Calculated properties

Calculations on gaseous ZrCl3(NiPr2) (name: trichloro(diisopropylamido)zirconium) with binary-encounter-Bethe (BEB) theory on G0W0 levels//ωB97X-D3(BJ) (remark: not checked against measurements) yield a total electron-impact ionization cross section at 10 eV of 0.106 Å², a total electron-impact ionization cross section at 12 eV of 0.597 Å², a total electron-impact ionization cross section at 15 eV of 4.41 Å², a total electron-impact ionization cross section at 20 eV of 12.4 Å², a total electron-impact ionization cross section at 30 eV of 23.4 Å² and a total electron-impact ionization cross section at 50 eV of 32.2 Å².
With r²SCAN+rVV10, we obtain for the band of the bend of GeH bonded to three Ge (24 modes per cell) on H-terminated Ge(110) (one H per surface Ge atom) (computational cell 1.4 nm² in area) (remark: not checked against measurements) an infrared intensity (per cell, field normal to the surface) of 14 km/mol.
With r²SCAN-D4/SMD//B3LYP-D4, we obtain for the aqueous cleavage of the Si-N bond of Si(NHSiH3)(NH2)2-NHSiH3 (a cluster model of silicon nitride) by HF with HCl (3 further explicit waters, etchant at 1 mol/L, its parts already together, associative path) (remark: this method missed its lab check) a Gibbs energy of the third intermediate relative to the separated reactants (adduct, 25 °C) of -119.5 kJ/mol, a Gibbs energy of the fourth transition state relative to the separated reactants (Si-N breaks, 25 °C) of -112.7 kJ/mol and a Gibbs energy of the product complex relative to the separated reactants (25 °C) of -126.5 kJ/mol.
With r²SCAN+rVV10, we obtain for the band of the torsion of OH bonded to Si (mixed with the C-O stretch of O bonded to Al and C; Al-O stretch of O bonded to Al and C; the higher in wavenumber of 2 such; one mode per cell) at the reacting site after the step O-SiMe3* + AlMe2(OiPr) → O-AlMe(OiPr)* + SiMe4 (earlier: SiMe3(NMe2) binds at O-H and loses NMe2 as HNMe2) on α-cristobalite SiO2(101) with a single-silanol density of 4.9 nm⁻² (computational cell 1.6 nm² in area) (remark: not checked against measurements; the product may have lower forms) an infrared intensity (per cell, field normal to the surface) of 85 km/mol.
Calculations on wurtzite ZnO with 8.33% Cd on the cation sublattice ((0001)-oriented film at -3% epitaxial strain, biaxial, one Zn44Cd4O48 special quasirandom structure, uniform switching through the hexagonal layered (h-BN-type) phase) with r²SCAN (remark: not checked against measurements) yield a switching barrier of 361.4 meV per formula unit, an energy of the reversed state relative to the start, with the dopants left in place of 0.0 meV per formula unit and a spontaneous polarization (half the charge switched along c) of 96.1 μC/cm².
Calculations on a surface Pd atom (bonded to 9 Pd, and to Mo of the adsorbate; level with the adsorbate-free surface's top heavy atom; one of 2 alike) beside the adsorbed product of the step MoCl5 → MoCl4* + Cl* on bare Pd(111) (coverage 0.95 per nm²) with r²SCAN+rVV10 (remark: may be in another magnetic state; the product may have lower forms) yield a shortest bond length Pd-Pd of 2.73 Å, a longest bond length Pd-Pd of 2.83 Å and a bond length Pd-Mo (to the adsorbate) of 3.24 Å.
Calculations on brittle cleavage parallel to the (10-11) crystallographic plane of VSi2 [No. 180] (C40 structure, corrugated cleavage plane with the two sides interlocking by 0.03 Å, Si-terminated on both sides) with PBEsol on rescaled r²SCAN geometries (remark: not checked against measurements; may be of another magnetic state) yield a relaxed work of separation (both faces together, in the 1×1 cell) of 4.72 J/m².
With RPBE//rev-vdW-DF2, we obtain for the reaction Rh(acac)3* → Rh(CH3C(O)CHC(CH2)O)(acac)2* + H* on Rh(211) precovered with 11.2 B per nm² (1.78 nm² cell, acac: acetylacetonate) an energy of the transition state relative to the gas-phase reactant of 1.64 eV and an energy of the transition state less that on the clean surface, both relative to the gas of 0.30 eV.
With r²SCAN, we obtain for an O atom (bonded to 2 Ga and 2 Zn; 3.77 Å from the defect) at an O vacancy (charge +2; the missing O was bonded to 2 Ga and 1 Zn; nearest metals Zn at 1.9 Å, Ga at 1.9 Å, Ga at 3.0 Å, Zn at 3.3 Å and Ga at 3.5 Å) in amorphous ternary oxide containing gallium and zinc in a mole ratio of 2 to 1 (remark: not checked against measurements; a learned potential made the glass; without the cell's charged background, about 0.2 eV higher per unit of positive charge; with the core hole its sign may differ) an initial-state O 1s binding-energy shift (relative to its element's mean in the defect-free film) of -0.12 eV and an initial-state O 1s binding-energy shift (relative to the same atom without the defect) of 0.06 eV.
Calculations on Mg_4/θ-TaN(0001)-Ta (clean surface, Ta-terminated) (without surface reaction) with RPBE (remark: the same calculation in r2SCAN+rVV10 missed its lab check; the heaped form may be barely stable, or a saddle) yield an energy of the heaped or upright form less the flat-lying form of 1.30 eV.
With rev-vdW-DF2, we obtain for the surface dissociation step CNH* + * → CN* + H* on Al/Ru-terminated RuAl(110) (remark: not checked against measurements) a reaction energy (each species adsorbed separately) of -0.20 eV.
Calculations on the elementary step Si2Cl6* → SiCl2SiCl3* + Cl* on the Si termination of TaSi2(10-12) at 5.2 nm⁻² I precoverage (slab area 1.53 × 10⁻¹⁴ cm² per cell) with optB88-vdW//rev-vdW-DF2 (remark: the same calculation in rev-vdW-DF2 missed its lab check on clean surfaces' barriers; the saddle has no imaginary mode on a rigid slab; it binds differently on the clean surface) yield an energy of the transition state less that on the clean surface, both relative to the gas of 0.95 eV.
With r²SCAN ΔSCF on r²SCAN+rVV10 geometries, we obtain for an F atom (in F5Ta; bonded to Ta; F-Ta 1.87 Å; one of 3 alike) of reacted TaF5 (turned into ClF5Ta (with Cl from the slab, on Si)) on silicon (100) surface in the 2×1 reconstruction with one chlorine atom bonded to each dimer atom (adsorption density 0.85 nm⁻²) (remark: its lab check passed, but had no case like this; other products may be lower) a core-level F 1s binding energy (from the vacuum level of the adsorbate-free surface, calibrated to one measured line) of 690.70 eV.
Calculations on the dissociation of CH3CH2CH2CH3* into CH3CH2CH2CH2* and H* on the Si-terminated TiSi(210) surface (lattice parameters b < c < a) with r²SCAN+rVV10//rev-vdW-DF2 (remark: not checked against measurements) yield a reaction energy (each species adsorbed separately) of 0.42 eV.
With r²SCAN ΔSCF on r²SCAN+rVV10 geometries, we obtain for an F atom (bonded to Ti of the surface) of the adsorbed product of the step WF6 → WF5* + F* on clean TiN(100) slab (adsorption density 0.86 nm⁻²) (remark: not checked against measurements; the program warned about the relaxation's electronic state; the product may have lower forms) a core-level F 1s binding-energy shift (relative to F bonded to W in gaseous WF6, after adding the adsorbate-free surface's work function) of -6.77 eV, an initial-state part of the F 1s shift (relative to F bonded to W in gaseous WF6, after adding the adsorbate-free surface's work function) of -4.12 eV and a final-state (screening) part of the F 1s shift (relative to F bonded to W in gaseous WF6, after adding the adsorbate-free surface's work function) of -2.65 eV.
Calculations on an O atom (bonded to 2 In and 2 Zn; 3.23 Å from the defect) at interstitial H (charge -1; as a hydroxyl; nearest metals Zn at 2.0 Å, Zn at 2.3 Å, Zn at 2.5 Å, Zn at 2.5 Å and Zn at 2.8 Å) in amorphous ternary oxide containing indium and zinc in a mole ratio of 1 to 5 with LAK on r²SCAN geometries (remark: such values missed their lab check; a learned potential made the glass; it may ionize in a larger cell; metals trap two of the electrons, and in HSE06 such forms are almost never as stable as charge +1) yield a quadrupole coupling C_Q of ¹⁷O of 2.13 MHz.
Calculations on Zn-doped polar orthorhombic Hf0.5Zr0.5O2 (Pca2₁) with Zn on 3.12% of cation sites and charge-compensating vacancies on 1.56% of O sites ((111) layer, 0% biaxial strain, one quasi-random Zr16Hf15ZnO63 structure, lowest polarization-inversion path found with no constraint on the path, 32 formula units) with r²SCAN (remark: not checked against measurements) yield a switching barrier of 39.2 meV per formula unit.
Calculations on Al on B's site next to Si on B's site in h-BN [P63/mmc] (at the measured lattice, charge +1, atom: Si with 4 N at 1.63 to 1.98 Å, part of the defect) with HSE06 ΔSCF on r²SCAN geometries (remark: such values missed their lab check; the frozen core may make Si's shifts 10 to 20% too large) yield a core-level Si 2p binding-energy shift (relative to Si on B's site at charge +1) of -0.37 eV.
Calculations on a rutile TiO2 supercell (16 formula units) with 1 Zn and 2 Ta substituting for Ti atoms (lowest-energy ordering found, stress-free Cm structure, ideal rutile setting with a ≤ b, clamped single-domain response at 0 K) with r²SCAN+rVV10 with PBEsol's Born charges and ε∞ (remark: this method missed its lab check; the rutile cell can't hold a distortion that may lower it; functionals disagree on how polar it is; the cell is polar, so this may be a frozen ferroelectric's response; undoped rutile TiO2 comes out much too soft) yield a mean static permittivity of 253, a static permittivity along a of 187, a static permittivity along b of 187 and a static permittivity along c of 385.
With LC-ωPBE, we obtain for an In dangling bond (back-bonded to two P and one O) near the Al2O3/In-terminated InP(001) interface (0.4 Å into the InP from interface 2, the lower cation-terminated (001) face of InP against Al2O3, total charge 0, reaction: In• + HCl → In-Cl + H) (remark: one path at one site in one model; the dangling bond's spin starts on another atom; the released atom ends up bonded, not free; may include a change elsewhere in the stack; not checked against measurements) an energy of the initial state relative to the neutral dangling bond alone and HCl in the gas of 0.45 eV, an energy of the transition state relative to the neutral dangling bond alone and HCl in the gas of 0.64 eV and an energy of the final state relative to the neutral dangling bond alone and HCl in the gas of -1.23 eV.
With rev-vdW-DF2, we obtain for interstitial Cl in the subsurface of Si-terminated NbSi2(10-12) (Cl coverage of 1.0 atoms/nm², most favorable site at most 2.15 Å beneath the surface) (remark: a host atom moved far off its site; metastable, as a structure with a displaced host atom lies over 1 eV lower) a vibrational frequency of Cl in the fixed host (lowest of three modes) of 189 cm⁻¹, a vibrational frequency of Cl in the fixed host (middle of three modes) of 246 cm⁻¹ and a vibrational frequency of Cl in the fixed host (highest of three modes) of 394 cm⁻¹.
With r²SCAN molecular dynamics, we obtain for the recoil ejection of ZnBr from the surface of initially bare amorphous InGaZnO4, then modified (O replaced by 2 Br: 0.9 per nm²) (kick along the outward normal to the group ZnBr as a whole with ligands that it shared with its neighbours, which has 2 Zn-O, 1 Zn-Br and 1 Br-Zn bonds to the surface and whose Zn lies 1.53 Å below the highest atom, 1.16 nm² cell at 0 K, one trajectory after a recoil of 12.58 eV) (remark: a learned potential made the glass) a kinetic energy of the ZnBr along the normal (at 14.11 fs) of 11.79 eV, a kinetic energy of the ZnBr along the normal (at 25.51 fs) of 10.83 eV, a kinetic energy of the ZnBr along the normal (at 39.84 fs) of 9.56 eV, a kinetic energy of the ZnBr along the normal (at 55.27 fs) of 8.18 eV, a kinetic energy of the ZnBr along the normal (at 71.54 fs) of 6.81 eV and a kinetic energy of the ZnBr along the normal (at 88.47 fs) of 5.52 eV.
Calculations on the N-Al pair (NO–AlZr) in ordered Hf0.5Zr0.5O2 [No. 7] (polar orthorhombic phase, Hf and Zr in alternate (001) planes, charge +1, spin 1/2, on the O site with 1 Hf and 2 Zr at a mean 2.11 Å, about C1 symmetry, nucleus: Al with 4 O at 1.81 to 2.01 Å and 1 N at 1.93 Å, part of the defect, 1.93 Å from the atom with the most spin) with r²SCAN on HSE06 geometries yield a quadrupole coupling eQVzz/h of ²⁷Al of -9.45 MHz and a net spin on the atom (in its Voronoi cell) of -0.006 electrons.
Calculations on the reaction H2O + Hf(OH)3(OHfF3) → HfF3(OH) + Hf(OH)4 in aqueous solution (purely implicit solvation in pure water, undissociated molecules at 1 M) with DLPNO-CCSD(T)/CBS//B3LYP-D4 plus ωB97M-V/SMD solvation (remark: checked against only a few measurements) yield a Gibbs energy of reaction at 25 °C of 15.8 kJ/mol.
Calculations on the H-Si pair (H_i–Si_Hf) in HfSiO4 [No. 141] (charge 0, spin 1/2, about C1 symmetry, nucleus: Hf with 8 O at 2.07 to 2.27 Å, 6.97 Å from the atom with the most spin) with PBEsol on HSE06 geometries (remark: this charge is never the stable one) yield a net spin on the atom (in its Voronoi cell) of 0.001 electrons.
Calculations on Ir(CH2CHCH2)3* → Ir(CH2CHCH2)2* + CH2CHCH2* on Ir(211) precovered with 7.7 O atoms/nm² (slab area 1.82 × 10⁻¹⁴ cm² per cell) with harmonic transition-state theory on r²SCAN+rVV10//rev-vdW-DF2 (remark: the same calculation in rev-vdW-DF2 missed its lab check on clean surfaces' barriers; may be too fast, as any rise to the separated fragments isn't counted) yield a log10 of the forward rate constant in s⁻¹ (200 °C) of 8.1, a log10 of the forward rate constant in s⁻¹ (300 °C) of 8.8, a log10 of the forward rate constant in s⁻¹ (400 °C) of 9.3 and a log10 of the reaction probability per collision from the gas (300 °C, if the layer doesn't block it) of 0.0.
With r²SCAN+rVV10//rev-vdW-DF2, we obtain for the reaction CoCp2(g) + 3 Al(C2H5)3(g) → CoAl(s) + 2 AlCp(g) + 6 C2H4(g) + 3 C2H6(g) + 3/2 H2(g) (remark: this method missed its lab check, putting depositions too far uphill) an electronic reaction energy of 4.08 eV, a reaction free energy with each gas at 1 bar (200 °C) of -1.61 eV, a reaction free energy with each gas at 1 bar (300 °C) of -2.67 eV and a reaction free energy with each gas at 1 bar (400 °C) of -3.70 eV.
With rev-vdW-DF2 with spin-orbit coupling, we obtain for an AbC BaC-stacked antiparallel heterobilayer of MgCl2 on HfS2 (bottom-up stacking notation, uppercase anions, strained into a commensurate 1×1 cell) (remark: not checked against measurements) a valence band maximum relative to the vacuum above (at Γ) of -6.377 eV, a share of the valence band maximum on layer 1 from the bottom of 100 %, a share of the valence band maximum on layer 2 from the bottom of 0.00 %, a conduction band minimum relative to the vacuum above (at M) of -5.261 eV, a share of the conduction band minimum on layer 1 from the bottom of 100 % and a share of the conduction band minimum on layer 2 from the bottom of 0.00 %.
With r²SCAN + T-matrix, we obtain for a vacancy on O's site in wurtzite BeO [P63mc] (charge +2) (remark: not checked against measurements; the defect's scattering is probably a little low; a charged defect's resonance can depend on the cell's size; a lower structure may have been missed; this charge state may not be the stable one) a lowest resonant phonon-scattering frequency (sharp or broad, from the scattering phase shifts) of 7.6 THz.
Calculations on P at an interstitial site (P_i) in ordered ZnSe0.25S0.75 [No. 215] (ordered alloy) with r²SCAN yield a Bader charge of the P atom (defect charge +3) of 0.69 e, a Bader charge of the P atom (defect charge +2) of 0.40 e, a Bader charge of the P atom (defect charge 0) of 0.10 e and a Bader charge of the P atom (defect charge -1) of -0.34 e.
With LAK on r²SCAN geometries, we obtain for an O atom (bonded to 2 Ga and 1 Zn at 1.80 to 1.96 Å) in amorphous ternary oxide containing gallium and zinc in a mole ratio of 1 to 1 (defect-free, melt-quenched sample 8) (remark: such values missed their lab check; a learned potential made the glass) a quadrupole coupling C_Q of ¹⁷O of 3.40 MHz.
With r²SCAN with semicore states, we obtain for a Ga atom (bonded to 4 O at 1.78 to 1.95 Å) in amorphous oxide with a metal composition of In:Ga:Zn = 1:3:6 (defect-free, melt-quenched sample 6) (remark: such values missed their lab check; a learned potential made the glass) a quadrupole coupling C_Q of ⁷¹Ga of -32.6 MHz.